Calculated properties

atomic O adsorbed on Ru(0001) precovered with 1.3 chd per nm², 1.59 nm² cell, chd: 1,3-cyclohexadiene
functional: rev-vdW-DF2
remark: this method missed its lab check on clean surfaces; the search may have missed a lower arrangement of the layer
ΔE_form (ref. H2O(g) and H2(g)): -0.62 eV